{"formula": "Ga-Zn-O in the amorphous phase (Ga:Zn at. ratio 5:1)", "case": "O atom (bonded to 3 Ga; 3.99 Å from the defect) at an O vacancy (charge 0; the missing O was bonded to 3 Ga and 1 Zn; nearest metals Ga at 1.6 Å, Ga at 1.8 Å, Ga at 2.1 Å, Zn at 2.7 Å and Ga at 3.5 Å)", "xc": "LAK on r2SCAN geometries", "remark": "such values missed their lab check; a learned potential made the glass", "electric quadrupole coupling constant C_Q of the O-17 nucleus [MHz]": 4.27}
{"formula": "amorphous In-Zn oxide (In:Zn = 2:1)", "case": "O atom (bonded to 1 In and 3 Zn; 3.51 Å from the defect) at interstitial H (charge +1; as a hydroxyl; nearest metals Zn at 2.4 Å, In at 2.5 Å, Zn at 2.5 Å, In at 2.9 Å and Zn at 3.1 Å)", "xc": "LAK on r2SCAN geometries", "remark": "such values missed their lab check; a learned potential made the glass; the sign means little, as η is near 1", "electric quadrupole coupling constant C_Q of the O-17 nucleus [MHz]": 1.67}
{"formula": "In-Ga-O in the amorphous phase (In:Ga at. ratio 3:1)", "case": "O atom (bonded to 3 In and 1 Ga; 2.96 Å from the defect) at an O vacancy holding one H (charge +1; as H on metal; the missing O was bonded to 4 In; nearest metals In at 2.0 Å, In at 2.2 Å, In at 2.4 Å, In at 2.6 Å and In at 3.3 Å)", "xc": "r2SCAN", "remark": "such values missed their lab check; a learned potential made the glass", "electric quadrupole coupling constant C_Q of the O-17 nucleus [MHz]": -1.43, "EFG tensor asymmetry": 0.05}
{"formula": "amorphous phase of In-Ga-Zn-O with 1:3:6 cation stoichiometry", "case": "O atom (bonded to 4 Zn at 1.95 to 2.12 Å), defect-free, quenched sample 7", "xc": "LAK on r2SCAN geometries", "remark": "such values missed their lab check; a learned potential made the glass", "electric quadrupole coupling constant C_Q of the O-17 nucleus [MHz]": 4.16}
{"formula": "Ga-Zn-O in the amorphous phase (Ga:Zn at. ratio 2:1)", "case": "O atom (bonded to 3 Ga; to 4 Ga without the defect; 1.96 Å from the defect) at interstitial H (charge -1; as a hydroxyl; nearest metals Zn at 2.2 Å, Zn at 2.5 Å, Ga at 2.5 Å, Ga at 2.7 Å and Ga at 2.7 Å)", "xc": "LAK on r2SCAN geometries", "remark": "such values missed their lab check; a learned potential made the glass; the structure isn't a minimum in HSE06; metals trap two of the electrons; includes a lasting rearrangement of the glass", "electric quadrupole coupling constant C_Q of the O-17 nucleus [MHz]": 3.90}
{"formula": "Ga-Zn-O in the amorphous phase (Ga:Zn at. ratio 1:2)", "case": "O atom (bonded to 2 Ga and 1 Zn; 3.69 Å from the defect) at an O vacancy holding one H (charge -1; as H on metal; the missing O was bonded to 4 Zn; nearest metals Zn at 1.8 Å, Zn at 1.8 Å, Zn at 2.0 Å, Zn at 2.2 Å and Ga at 3.1 Å)", "xc": "r2SCAN", "remark": "such values missed their lab check; a learned potential made the glass; it may ionize in a larger cell; metals trap two of the electrons, and in HSE06 such forms are almost never as stable as charge +1", "electric quadrupole coupling constant C_Q of the O-17 nucleus [MHz]": 5.11, "EFG tensor asymmetry": 0.34}
{"formula": "In-Ga-O in the amorphous phase (In:Ga at. ratio 2:1)", "case": "O atom (bonded to 2 In and 1 Ga; 2.45 Å from the defect) at interstitial H (charge -1; as a hydroxyl; nearest metals Ga at 2.6 Å, In at 2.7 Å, In at 2.7 Å, In at 2.8 Å and Ga at 3.0 Å)", "xc": "r2SCAN", "remark": "such values missed their lab check; a learned potential made the glass; it may ionize in a larger cell; metals trap two of the electrons, and in HSE06 such forms are almost never as stable as charge +1", "electric quadrupole coupling constant C_Q of the O-17 nucleus [MHz]": 4.86, "EFG tensor asymmetry": 0.12}
{"formula": "amorphous phase of In-Ga-Zn-O with 1:4:1 cation stoichiometry", "case": "O atom (bonded to 1 In, 1 Ga and 1 Zn; 3.69 Å from the defect) at interstitial H (charge +1; as a hydroxyl; nearest metals Ga at 2.4 Å, In at 2.8 Å, Ga at 2.8 Å, Ga at 3.0 Å and In at 3.1 Å)", "xc": "HSE06 on r2SCAN geometries", "remark": "such values missed their lab check; a learned potential made the glass", "electric quadrupole coupling constant C_Q of the O-17 nucleus [MHz]": 6.11}
{"formula": "In-Zn-O in the amorphous phase (In:Zn at. ratio 1:3)", "case": "O atom (bonded to 1 In and 3 Zn; 3.01 Å from the defect) at an O vacancy holding two H (charge 0; as two H on metals; the missing O was bonded to 4 Zn; nearest metals Zn at 1.7 Å, Zn at 2.0 Å, Zn at 2.5 Å, Zn at 3.1 Å and Zn at 3.4 Å)", "xc": "r2SCAN", "remark": "such values missed their lab check; a learned potential made the glass; includes a lasting rearrangement of the glass", "electric quadrupole coupling constant C_Q of the O-17 nucleus [MHz]": -2.93, "EFG tensor asymmetry": 0.66}
{"formula": "amorphous phase of In-Ga-Zn-O with 1:2:1 cation stoichiometry", "case": "O atom (bonded to 2 Ga and 1 Zn at 1.78 to 1.89 Å), defect-free, quenched sample 7", "xc": "r2SCAN with semicore states", "remark": "such values missed their lab check; a learned potential made the glass", "electric quadrupole coupling constant C_Q of the O-17 nucleus [MHz]": 4.76}
{"formula": "amorphous In-Ga oxide (In:Ga = 1:5)", "case": "O atom (bonded to 1 In and 2 Ga at 1.82 to 2.14 Å) (the higher in coupling of 2 such), defect-free, quenched sample 6", "xc": "r2SCAN with semicore states", "remark": "such values missed their lab check; a learned potential made the glass", "electric quadrupole coupling constant C_Q of the O-17 nucleus [MHz]": 6.29}
{"formula": "amorphous phase of In-Ga-Zn-O with 2:1:2 cation stoichiometry", "case": "O atom (bonded to 2 In and 1 Ga; 3.81 Å from the defect) at interstitial H (charge -1; as a hydroxyl; nearest metals Zn at 2.6 Å, Zn at 2.7 Å, In at 2.7 Å, Ga at 3.0 Å and Zn at 3.2 Å)", "xc": "LAK on r2SCAN geometries", "remark": "such values missed their lab check; a learned potential made the glass; it may ionize in a larger cell; metals trap two of the electrons, and in HSE06 such forms are almost never as stable as charge +1; includes a lasting rearrangement of the glass", "electric quadrupole coupling constant C_Q of the O-17 nucleus [MHz]": 4.08}
{"formula": "amorphous In-Ga-Zn oxide (In:Ga:Zn = 3:1:1)", "case": "O atom (bonded to 4 In; 2.70 Å from the defect) at interstitial H (charge +1; as a hydroxyl; nearest metals In at 2.4 Å, Zn at 2.6 Å, In at 2.6 Å, In at 2.9 Å and Ga at 3.0 Å)", "xc": "HSE06 on r2SCAN geometries", "remark": "such values missed their lab check; a learned potential made the glass", "electric quadrupole coupling constant C_Q of the O-17 nucleus [MHz]": -2.12}
{"formula": "amorphous In-Zn oxide (In:Zn = 1:1)", "case": "O atom (bonded to 2 In and 2 Zn at 1.96 to 2.18 Å), defect-free, quenched sample 6", "xc": "r2SCAN with semicore states", "remark": "such values missed their lab check; a learned potential made the glass", "electric quadrupole coupling constant C_Q of the O-17 nucleus [MHz]": 1.96}
{"formula": "amorphous phase of In-Ga-Zn-O with 3:2:1 cation stoichiometry", "case": "O atom (bonded to 3 In and 1 Ga; 3.07 Å from the defect) at an O vacancy holding one H (charge -1; as H on metal; the missing O was bonded to 3 In; nearest metals In at 1.9 Å, In at 2.0 Å, In at 2.4 Å, In at 3.0 Å and Ga at 3.5 Å)", "xc": "LAK on r2SCAN geometries", "remark": "such values missed their lab check; a learned potential made the glass; metals trap two of the electrons, and in HSE06 such forms are almost never as stable as charge +1", "electric quadrupole coupling constant C_Q of the O-17 nucleus [MHz]": 1.45}
{"formula": "a-Ga2O3", "case": "O atom (bonded to 3 Ga; 3.74 Å from the defect) at an O vacancy (charge +2; the missing O was bonded to 4 Ga; nearest metals Ga at 2.1 Å, Ga at 2.1 Å, Ga at 2.3 Å, Ga at 2.4 Å and Ga at 3.1 Å)", "xc": "HSE06 on r2SCAN geometries", "remark": "such values missed their lab check; a learned potential made the glass", "electric quadrupole coupling constant C_Q of the O-17 nucleus [MHz]": 6.22}
{"formula": "amorphous Ga-Zn oxide (Ga:Zn = 1:1)", "case": "O atom (bonded to 1 Ga and 2 Zn; 3.34 Å from the defect) (the lower in coupling of 2 such) at an O vacancy (charge 0; the missing O was bonded to 1 Ga and 3 Zn; nearest metals Zn at 1.5 Å, Zn at 1.6 Å, Zn at 1.9 Å, Ga at 1.9 Å and Zn at 3.7 Å)", "xc": "r2SCAN", "remark": "such values missed their lab check; a learned potential made the glass", "electric quadrupole coupling constant C_Q of the O-17 nucleus [MHz]": 5.15, "EFG tensor asymmetry": 0.53}
{"formula": "a-In2O3", "case": "O atom (bonded to 4 In; 3.06 Å from the defect) at an O vacancy holding two H (charge +2; as one H on metal and a hydroxyl; the missing O was bonded to 4 In; nearest metals In at 2.0 Å, In at 2.3 Å, In at 2.4 Å, In at 2.9 Å and In at 4.0 Å)", "xc": "HSE06 on r2SCAN geometries", "remark": "such values missed their lab check; a learned potential made the glass; the sign means little, as η is near 1", "electric quadrupole coupling constant C_Q of the O-17 nucleus [MHz]": 3.26}
{"formula": "amorphous In-Ga-Zn oxide (In:Ga:Zn = 2:3:1)", "case": "O atom (bonded to 2 Ga and 1 Zn; to 2 Ga without the defect; 3.18 Å from the defect) at an O vacancy (charge 0; the missing O was bonded to 2 In, 1 Ga and 1 Zn; nearest metals In at 1.9 Å, Ga at 2.2 Å, Zn at 2.4 Å, In at 2.8 Å and Ga at 3.5 Å)", "xc": "LAK on r2SCAN geometries", "remark": "such values missed their lab check; a learned potential made the glass", "electric quadrupole coupling constant C_Q of the O-17 nucleus [MHz]": -4.92}
{"formula": "amorphous InGaZnO4 cooled from the melt at 3 K/ps", "case": "O atom (bonded to 2 Ga and 2 Zn; 3.17 Å from the defect) at an O vacancy with one H 2.2 Å away (charge -1; as H on metal; the missing O was bonded to 2 Ga and 1 Zn; the metals nearest to the vacant site are Ga at 1.6 Å, Ga at 1.6 Å, Zn at 2.1 Å, Ga at 3.2 Å and Zn at 3.4 Å)", "xc": "HSE06 on r2SCAN geometries", "remark": "such values missed their lab check; a learned potential made the glass; metals trap two of the electrons, and in HSE06 such forms are almost never as stable as charge +1", "electric quadrupole coupling constant C_Q of the O-17 nucleus [MHz]": 3.18}
{"formula": "amorphous In-Ga oxide (In:Ga = 1:2)", "case": "O atom (bonded to 1 In and 2 Ga at 1.81 to 2.21 Å), defect-free, quenched sample 6", "xc": "LAK on r2SCAN geometries", "remark": "such values missed their lab check; a learned potential made the glass", "electric quadrupole coupling constant C_Q of the O-17 nucleus [MHz]": 5.04}
{"formula": "In-Zn-O in the amorphous phase (In:Zn at. ratio 1:2)", "case": "O atom (bonded to 2 In and 2 Zn; 2.86 Å from the defect) at an O vacancy holding one H (charge +1; as H on metal; the missing O was bonded to 1 In and 3 Zn; nearest metals Zn at 1.9 Å, Zn at 1.9 Å, In at 2.4 Å, Zn at 2.8 Å and In at 3.0 Å)", "xc": "HSE06 on r2SCAN geometries", "remark": "such values missed their lab check; a learned potential made the glass; includes a lasting rearrangement of the glass", "electric quadrupole coupling constant C_Q of the O-17 nucleus [MHz]": -3.29}
{"formula": "amorphous phase of In-Ga-Zn-O with 2:1:3 cation stoichiometry", "case": "O atom (bonded to 2 In and 1 Ga at 1.84 to 2.17 Å), defect-free, quenched sample 6", "xc": "LAK on r2SCAN geometries", "remark": "such values missed their lab check; a learned potential made the glass", "electric quadrupole coupling constant C_Q of the O-17 nucleus [MHz]": 4.16}
{"formula": "Ga-Zn-O in the amorphous phase (Ga:Zn at. ratio 1:5)", "case": "O atom (bonded to 4 Zn; 3.38 Å from the defect) at an O vacancy (charge 0; the missing O was bonded to 1 Ga and 2 Zn; nearest metals Ga at 1.5 Å, Zn at 1.5 Å, Zn at 1.8 Å, Ga at 3.1 Å and Zn at 3.2 Å)", "xc": "LAK on r2SCAN geometries", "remark": "such values missed their lab check; a learned potential made the glass", "electric quadrupole coupling constant C_Q of the O-17 nucleus [MHz]": -2.57}